Task: estimate the HSE06 result for the point defect K_Ca (site 1 of 3) in Ca5P8 (space group #12) (1 in 10) (remark: doubtful: it includes the strain energy of another functional's geometry).
Answer: substitution energy 3.19 eV

Task: estimate the PBEsol result for the point defect Rh_Nb in cubic perovskite NbBaO3 (space group #221) (1 in 7).
Answer: lattice constant a 4.059 Å, mean distance from the doped site to its 6 nearest neighbours 2.041 Å and change in volume per atom -0.987 %

Task: estimate the r2SCAN result for the point defect Ga_Cd in chalcopyrite cadmium tin arsenide (1 in 8) (remark: doubtful: the k-mesh, or the interpolation on it, may be too coarse).
Answer: lattice constant a 6.172 Å, lattice constant c 11.88 Å and change in volume per atom -0.690 %

Q: What does r2SCAN give for CuMgP (10-10) (space group #186) (10.2 Å film) (remark: doubtful: the cells may differ in a second way, such as a distortion that only some of them made, so their differences needn't come from the stated change)?
A: The surface energy is 1.04 J/m².

Task: estimate the PBEsol result for the neutral point defect Na_Br in Na4BrI3 (space group #221) (32-atom cell, from the pure elements).
Answer: defect formation energy 4.31 eV

Task: estimate the PBEsol result for Br substituting for I (next to 6 Ca) in SrCaNI (space group P-6m2) (1 in 8).
Answer: substitution energy -0.65 eV

Q: What does r2SCAN give for Bi2Sn2Cu3Au (space group #156)?
A: The volume is 21.1 Å³ per atom.

Q: What does r2SCAN give for a neutral K vacancy in K2BaCuN6O12 (space group Fmmm) (44-atom cell)?
A: The net spin moment of the cell is 3 μB and the largest spin moment on one atom is 0.656 μB.

Task: estimate the RPA@r²SCAN result for ZrTiNi2Ge2 (space group P-4m2).
Answer: energy of mixing from TiNiGe and ZrNiGe in the F-43m structure 23.59 meV/atom

Task: estimate the rev-vdW-DF2 result for a neutral Y vacancy (next to 7 Au, 1 Sn and 6 Y) in Y6Au5Sn (space group Cmmm) (36-atom cell).
Answer: density of states within about 0.4 eV of the Fermi level 0.632 states/eV per atom

Q: What does r²SCAN+D3(BJ)-ATM give for the point defect Si_C in GaNbTiC (space group #187) (12.5% Si)?
A: The density of states within about 0.4 eV of the Fermi level is 0.339 states/eV per atom.

Q: What does PBEsol give for Zn2PdZr2 (space group #127) (remark: doubtful: the cell is unstable against strain in DFT)?
A: The elastic constant C11 is -25.36 GPa, the elastic constant C12 is 327.5 GPa, the elastic constant C13 is 109.2 GPa, the elastic constant C33 is 167.5 GPa and the elastic constant C44 is 82.83 GPa.

Q: What does HSE06+D3(BJ) give for Ga substituting for Nb (next to 3 S and 3 Se) in Nb2Sn2S7Se (space group P3m1) (1 in 6)?
A: The substitution energy is 1.88 eV.

Task: estimate the r2SCAN result for the neutral point defect V_Ag (site 3 of 3) in Ag5Pt3 (space group #166) (32-atom cell).
Answer: density of states within about 0.4 eV of the Fermi level 0.387 states/eV per atom

Q: What does LDA give for a neutral Ti-on-Al antisite (site 2 of 3) in TiRh4Al3 (space group P4/mmm) (32-atom cell, from the pure elements) (remark: doubtful: it includes the strain energy of another functional's geometry)?
A: The defect formation energy is 0.83 eV.

Q: What does PBEsol give for Ni2Mn3 (110) (space group #123) (7.8 Å film) (remark: doubtful)?
A: The density of states within about 0.2 eV of the Fermi level is 0.822 states/eV per atom, the spin polarisation near the Fermi level is -13.61 % and the largest spin moment on one atom is 3.732 μB.